gaseous ReI was studied in PBE0-D3(BJ) (remark: a ground state's spin is unsure), where its energy of the quintet relative to the septet equals 34.2 kJ/mol.

Within B2GP-PLYP-D3(BJ)//ωB97X-D3(BJ), gaseous IrF4⁻ (triplet, anion of: iridium tetrafluoride) (remark: the singlet is spin-contaminated, so the true gap is probably about twice this) is found to have an Eel(S = 0) − Eel(S = 1) of 0.42 eV.

An In atom (neighbours O at 2.08, 2.14, 2.16, 2.17 and 2.19 Å; H at 2.43 Å; nearest metal Zn at 3.05 Å; 2.43 Å from the defect) at interstitial H (charge 0; as H on metal; nearest metals Zn at 1.7 Å, Zn at 1.8 Å, In at 2.4 Å, Zn at 3.2 Å and In at 3.3 Å) in amorphous In-Zn mixed oxide with a molar In-to-Zn ratio of 1:1 was studied in r2SCAN (remark: a learned potential made the glass; the structure isn't a minimum in HSE06; this form is never the stable one in HSE06), where its s-orbital spin population in the atom's PAW sphere equals -0.002 electrons, its p-electron spin moment of the atom within its PAW sphere equals -0.002 electrons and its d-projected spin population within the atomic PAW sphere equals 0.002 electrons.

Within HISS, interstitial F in amorphous In-Ga-Zn-O with an In:Ga:Zn atomic ratio of 3:1:1 (mean over sites, Fermi level at the conduction band minimum, against ½F2) (remark: a learned potential made the glass; not checked against measurements) is found to have an energy of formation for charge state -1 of -3.53 eV.